DFT results

Sn at the (11-21)[1-100] symmetric tilt grain boundary in hcp Ru, one solute atom per 0.84 nm² / RPBE (remark: the same calculation in r2SCAN missed its lab check) / E_seg,min (from a bulk Ru substitutional site, negative if bound): -0.50 eV